Calculated properties

Formula  Space group  System  Theory  Remark  Result
TiMoS2Se2  Pm, no. 6  -  rVV10  -  density of states within about 0.4 eV of the Fermi level 0.296 states/eV per atom
ScInAl2N4  R-3m  P substituting for N (site 4 of 5), 12.5% P  HSE06 hybrid DFT  -  calculated gap between filled and empty levels 0.000 eV
antifluorite K2ReBr6  Fm-3m  -  PET-OMat-S (machine-learned potential)  not the ground state  longitudinal speed of sound in a polycrystal 2.069 km/s; transverse speed of sound in a polycrystal 1.064 km/s; elastic Debye temperature 109.9 K
CrB-type NiB  -  substitutional Sn impurity at the Ni site (SnNi), sublattice concentration 1/12  r2SCAN+rVV10  -  substitution energy 5.36 eV
ZnMnSiO5  P-1, no. 2  neutral antisite Mn on the Zn sublattice (MnZn), cell size N_atoms = 32  PBEsol+DMFT  not the ground state  largest lasting moment of a d shell in the paramagnet 4.803 μB; largest instantaneous moment of a d shell 4.822 μB
InGa3N2As2  P3m1  (11-20) surface, 5.4 Å film  TM  -  electron affinity 4.42 eV
VNbCSn  P-6m2, no. 187  -  GGA-PBEsol  -  elastic constant C33 277.5 GPa; elastic constant C44 102.0 GPa; Poisson's ratio (Hill average) 0.279; longitudinal speed of sound in a polycrystal 6.053 km/s; transverse speed of sound in a polycrystal 3.354 km/s; elastic Debye temperature 458.0 K
Ge9C  Cm, no. 8  neutral interstitial H atom (H_i), cell size N_atoms = 30  GGA-PBEsol  -  density of states within about 0.4 eV of the Fermi level 0.140 states/eV per atom